Computed values

hybrid DFT (HSE06) run on monoclinic ZrO2 [P21/c], Cl on O's site next to Si on Zr's site, charge 0, spin 1/2, on the O site with 3 Zr at a mean 2.09 Å, about C1 symmetry, nucleus: Zr with 7 O at 2.05 to 2.32 Å, 5.65 Å from the atom with the most spin (remark: hardly checked against measurements for such a metal; this charge is never the stable one; much of the isotropic part may be the PAW potential's error; the isotropic part is numerically unsure by about 3 MHz; the orbital term is left out, and may be large; the isotropic part lacks core polarization) finished: isotropic hyperfine parameter a for zirconium-91 = -6.59 MHz